Simulation summary

Task: estimate the GGA-PBEsol result for Ni substituting for Co in Mo2IrCo [P4/mmm] (1 in 8).
Answer: substitutional energy -0.03 eV

Q: What does optB88-vdW give for a neutral carbon-on-nickel antisite (CNi) in tetragonal C1 Co2 Ni1 Sc1 [No. 123] (30-atom cell, from the pure elements) (remark: doubtful: it includes the strain energy of another functional's geometry)?
A: The E_form is 0.96 eV.

Task: estimate the r2SCAN+D3(BJ)-ATM result for tetragonal Mg1 Pd2 Sc3 [No. 123].
Answer: volume per atom 19.2 Å^3/atom

Task: estimate the r2SCAN+SOC result for half-Heusler HfRuSb.
Answer: average DOS within approximately ±0.2 eV of the Fermi level 1.168 states/eV per atom and average Fermi velocity 3.033 10⁵ m/s

Q: What does vdW-DF2 give for neutral copper at an interstitial site (Cuᵢ) in trigonal mercury dibromide [No. 164] (27-atom cell, Br-rich) (remark: doubtful: it includes the strain energy of another functional's geometry)?
A: The E_form is 0.70 eV.

Q: What does r2SCAN+D3(BJ) give for triclinic I4 O1 S3 Zr2 [No. 1]?
A: The heat of formation is -1.42 eV per atom.

Task: estimate the DD-r2SCANH result for triclinic Br6 Cd2 H6 S1 Se1 [No. 1].
Answer: theoretical energy band gap 4.80 eV

Q: What does r2SCAN meta-GGA give for Sn substituting for Ni in B2 NiAl [Pm-3m] (1 in 16)?
A: The substitutional energy is 3.77 eV.

Task: estimate the GGA-PBEsol result for Ca2PN3 [Cmce].
Answer: volume per atom 12.4 Å^3/atom

Q: What does DFT-LDA give for cubic cesium hexachloroselenate(IV) [No. 225]?
A: The theoretical energy band gap is 2.71 eV.

Task: estimate the DFT-LDA result for a sheet of monoclinic B2 O9 S2 [No. 5] (3 layers).
Answer: EA 1.67 eV

Q: What does HSE06 hybrid DFT give for the (001) surface of monoclinic calcium orthosilicate [No. 15] (8.9 Å film)?
A: The theoretical energy band gap is 5.44 eV.

Task: estimate the DFT-LDA result for monoclinic Cs1 Rb1 S4 Sn2 Sr1 [No. 8].
Answer: volume per atom 28.7 Å^3/atom

Task: estimate the GGA-PBEsol result for a neutral vacant nitrogen site (VN) in orthorhombic Hf1 N1 Zr2 [No. 36] (32-atom cell, from the pure elements).
Answer: E_form 4.14 eV

Q: What does r2SCAN meta-GGA give for the (010) surface of orthorhombic Co2 Ga5 La1 [No. 71] (17.1 Å film)?
A: The work function Φ is 4.12 eV.

Q: What does GGA-PBEsol give for tetragonal In1 N4 Sc3 [No. 139]?
A: The volume per atom is 11.5 Å^3/atom.

Task: estimate the HSE06 hybrid DFT result for the (010) surface of monoclinic Ag1 Au1 Sn2 [No. 11] (4.3 Å film) (remark: doubtful: it includes the strain energy of another functional's geometry).
Answer: γ_surf 0.51 J m-2

Task: estimate the MACE-MPA-0 (machine-learned potential) result for the (100) surface of YCo2Ge2 [P4/nmm] (4.0 Å film).
Answer: γ_surf 1.29 J m-2

Task: estimate the HSEsol result for a neutral tungsten-on-silicon antisite (WSi) (site 4 of 5) in monoclinic Ge5 Mo1 Si5 W4 [No. 8] (30-atom cell).
Answer: average DOS within approximately ±0.4 eV of the Fermi level 0.225 states/eV per atom

Q: What does r2SCAN meta-GGA give for the (10-10) surface of trigonal Cr1 Fe3 Sb4 [No. 164] (3.4 Å film)?
A: The average DOS within approximately ±0.2 eV of the Fermi level is 0.484 states/eV per atom, the spin polarization near the Fermi level is -53.63 % and the highest spin magnetic moment among all atomic sites is 3.831 μ_B.

Task: estimate the HSE06+D3(BJ) result for monoclinic Mo1 Re1 S3 Te1 [No. 6].
Answer: theoretical energy band gap 0.00 eV

Task: estimate the r2SCAN meta-GGA result for lead on the magnesium site (PbMg) (site 1 of 2) in hexagonal Ca1 La1 Mg6 [No. 187] (1 in 36).
Answer: lattice parameter a 7.050 Å, unit cell dimension c 5.229 Å, doped-site bond distance d_avg, averaged over the 12 nearest neighbours 3.404 Å and relative change in volume per atom 0.124 %

Q: What does r2SCAN meta-GGA give for the (100) surface of tetragonal Co1 Ge2 Ti1 [No. 129] (5.5 Å film)?
A: The mean nearest-neighbour distance is 2.443 Å, the slab thickness d between the centres of the outermost atoms is 4.022 Å and the minimum atomic pair distance r_min is 2.267 Å.

Q: What does BLYP give for the (100) surface of Sc2AlSi2 [P4/mbm] (19.6 Å film)?
A: The average DOS within approximately ±0.2 eV of the Fermi level is 0.465 states/eV per atom.

Q: What does GGA-PBEsol give for platinum on the palladium site (PtPd) (site 2 of 3) in orthorhombic Ba2 Bi3 Pd4 Sb1 [No. 21] (1 in 12)?
A: The average DOS within approximately ±0.4 eV of the Fermi level is 0.518 states/eV per atom.

Task: estimate the r2SCAN meta-GGA result for a (100) film of Au2 Bi1 Pd2 (about 14 Å thick (on the ordered crystal's own axes), with Ag for the outermost Au).
Answer: average DOS within approximately ±0.2 eV of the Fermi level 0.398 states/eV per atom

Q: What does r2SCAN meta-GGA give for monoclinic Al1 In1 S2 [No. 5]?
A: The heat of formation is -0.93 eV per atom.

Q: What does r2SCAN meta-GGA give for the (110) surface of tetragonal Hf5 Pd3 [No. 123] (11.4 Å film)?
A: The theoretical energy band gap is 0.00 eV.

Task: estimate the GGA-PBEsol result for the (110) surface of tetragonal Pd4 Te1 [No. 114] (11.4 Å film).
Answer: average DOS within approximately ±0.2 eV of the Fermi level 0.896 states/eV per atom

Q: What does PET-MAD-S 1.6 (machine-learned potential) give for Ta16Cu2Au2Al3Ga [I422]?
A: The shear sound speed (polycrystalline) is 2.617 km s⁻¹ and the ΘD (elastic) is 337.6 K.

Q: What does GGA-PBEsol give for the (11-20) surface of hexagonal Ag1 Ga1 Sc1 [No. 194] (4.4 Å film)?
A: The average DOS within approximately ±0.2 eV of the Fermi level is 0.952 states/eV per atom.

Q: What does HSE06 hybrid DFT give for arsenic on the sulfur site (AsS) (site 2 of 3) in a sheet of Hf1 Pt2 S3 Se3 (1 in 9) (remark: doubtful: it includes the strain energy of another functional's geometry)?
A: The substitutional energy is 0.66 eV.